{"formula": "single Ir adatom at a B step (with a triangular microfacet) of fcc Co(111)", "xc": "r²SCAN+rVV10", "remark": "the adatom is metastable, as it's lower once it enters or rearranges the surface", "energy at the step's foot relative to the terrace [eV]": -0.941}
{"formula": "single Mg adatom at a square-microfacet (A-type) step on the Ni(111) surface", "xc": "r²SCAN+rVV10", "energy at the step's foot relative to the terrace [eV]": -0.740}
{"formula": "single Pt adatom at a square-microfacet (A-type) step on the Zr(0001) surface", "xc": "RPBE", "remark": "the program warned about an electronic state; the slab's magnetism may be an artefact", "energy at the step's foot relative to the terrace [eV]": -0.372}
{"formula": "a single Mg adatom at an A step (with a square microfacet) of Hf(0001)", "xc": "r²SCAN+rVV10", "remark": "the slab's magnetism may be an artefact", "energy at the step's foot relative to the terrace [eV]": -0.391}
{"formula": "single Mn adatom at a square-microfacet (A-type) step on the Ag(111) surface", "xc": "DFT-PBEsol", "remark": "the adatom is metastable, as it's lower once it enters or rearranges the surface", "energy at the step's foot relative to the terrace [eV]": -0.692}
{"formula": "a single Hf adatom at a close-packed step of Rh(100)", "xc": "r²SCAN+rVV10", "remark": "the program warned about an electronic state; the slab's magnetism may be an artefact", "energy at the step's foot relative to the terrace [eV]": -0.540}
{"formula": "a single Sn adatom at a close-packed step of Ir(100)", "xc": "r²SCAN+rVV10", "energy at the step's foot relative to the terrace [eV]": -0.169}
{"formula": "single silver adatom at a close-packed step of Ta(110)", "xc": "RPBE", "energy at the step's foot relative to the terrace [eV]": -0.129}